titanium gallium fluoride (TiGaF₆) (R-3), neutral Cuᵢ center, periodic cell with 32 atoms / r2SCAN / spin polarization around the Fermi energy 99.35 % / total spin magnetic moment of the cell 3 μ_B / maximum local spin moment 0.745 μ_B
intermetallic MnAu₂Ag₆ (C2/m), (0 0 1) surface plane, 18.1 Å thick layer / r2SCAN / spin polarization around the Fermi energy -17.31 % / maximum local spin moment 4.427 μ_B
W2MoAl3N6 (P3m1) / r2SCAN / spin polarization around the Fermi energy -26.49 % / maximum local spin moment 0.333 μ_B
intermetallic MgMnAu₂, (110) surface slab, thickness ~9 Å, Cd replacing the outermost Mg atoms / N12 (remark: doubtful) / spin polarization around the Fermi energy -31.34 %
intermetallic EuCdSn (P6₃mc), Mg_{Sn} center, substitution level 1/12 / BEEF-vdW / spin polarization around the Fermi energy 90.21 % / total spin magnetic moment of the cell 84.42 μ_B / maximum local spin moment 6.643 μ_B
NdNi2Sb2 (P4/nmm), (100) surface, 4.4 Å film / PBEsol / spin polarization around the Fermi energy 55.35 %
barium yttrium iron oxide (Ba₃YFe₂O₉) (P-3m1) / r2SCAN (remark: doubtful) / spin polarization around the Fermi energy 79.05 %
Fe4Co (Fmmm), (010) surface, 4.0 Å film / r2SCAN (remark: doubtful) / spin polarization around the Fermi energy -72.48 %
intermetallic NiCu (C2/m), (0 0 1) surface plane, 8.5 Å thick layer / PBEsol (remark: doubtful) / spin polarization around the Fermi energy -48.56 %
ordered Hf₀.₅Ti₀.₅Br₃ (P-31m), neutral Va_{Br} center, periodic cell with 24 atoms / r2SCAN+D3(BJ) (remark: doubtful) / spin polarization around the Fermi energy 27.11 %
Cu3Au-type Pd₃Mn, neutral Pd_{Mn} center, periodic cell with 32 atoms / PBEsol (remark: doubtful) / spin polarization around the Fermi energy 8.25 % / total spin magnetic moment of the cell 34.09 μ_B
iridium cobalt silicide (IrCoSi) (P4/nmm), Fe_{Ir} center, substitution level 1/8 / HSE06 / spin polarization around the Fermi energy -42.85 % / maximum local spin moment 3.018 μ_B
Mn3Ni2 (P4/mmm), (110) surface, 7.8 Å film / HSEsol (remark: doubtful) / spin polarization around the Fermi energy -17.35 %
barium osmium iron oxide (BaOsFeO₆) (P312), neutral Arᵢ center, periodic cell with 27 atoms / r2SCAN (remark: doubtful) / spin polarization around the Fermi energy -35.32 %
intermetallic Fe₅Co₃PdNi (P4mm), (1 1 0) surface plane, 7.6 Å thick layer / HSE06 (remark: doubtful) / spin polarization around the Fermi energy 0.05 %
intermetallic DyAl₃, (111) surface slab, thickness ~7 Å, La replacing the outermost Dy atoms / PBEsol (remark: doubtful) / spin polarization around the Fermi energy -38.71 %
intermetallic RhCo₂Pt (I-4m2), (1 0 0) surface plane, 5.5 Å thick layer / PBEsol (remark: doubtful) / spin polarization around the Fermi energy -51.64 %
intermetallic Co₂AgCu (I4/mmm), (1 0 0) surface plane, 3.6 Å thick layer / PBEsol (remark: doubtful) / spin polarization around the Fermi energy -62.91 %
potassium lithium iridium oxide (KLi₆IrO₆) (R-3m), neutral Va_{O} center, periodic cell with 28 atoms / r2SCAN / spin polarization around the Fermi energy -93.40 % / total spin magnetic moment of the cell 4 μ_B / maximum local spin moment 1.159 μ_B
intermetallic FeCo₃Pd₂ (P3m1), (11-20) surface plane, 3.9 Å thick layer / HSE06 (remark: doubtful) / spin polarization around the Fermi energy -23.41 %
gadolinium chromium oxide (GdCrO₄) (I4₁/amd), (1 1 0) surface plane, 7.6 Å thick layer / PBEsol / spin polarization around the Fermi energy 97.50 % / maximum local spin moment 6.897 μ_B
indium nickel oxide (InNiO₃) (Pnma) / r2SCAN / spin polarization around the Fermi energy 98.94 % / maximum local spin moment 0.969 μ_B
molybdenum gallium sulfide (Mo₄GaS₈) (F-43m), W_{Mo} center, 25% W doping / PBEsol (remark: doubtful: the smearing may have much effect on the result) / spin polarization around the Fermi energy -4.17 % / total spin magnetic moment of the cell 0.427 μ_B / maximum local spin moment 0.077 μ_B
Cu2GeTe3 (Cm), V substituting for Ge, 1 in 5 / r2SCAN / spin polarization around the Fermi energy 4.29 % / total spin magnetic moment of the cell 1.94 μ_B / maximum local spin moment 2.098 μ_B